Crystal & Case & Functional & Remark & Dimensionless Huang–Rhys coupling constant S for the defect relaxing in charge state +1 from its charge 0 geometry & Effective phonon energy at charge +1, +1/0 configuration coordinate [meV] & Dimensionless Huang–Rhys coupling constant S for the defect relaxing in charge state 0 from its charge +1 geometry & Effective phonon energy at charge 0, +1/0 configuration coordinate [meV] & PL band width W(0 K) for hole capture by the 0 state [eV] \\
\hline
α-quartz SiO2 & complex of S on the O site and H at an interstitial site, net magnetization 0 μB (q = +1), 1 μB (q = 0), metastable geometry for q = 0 & DD-r2SCAN & a lower electronic state was found; one charge is never the lowest (negative U); one vibration describes it poorly; such values missed their lab check & 55 & 85 & 42 & 51 & 1.03 \\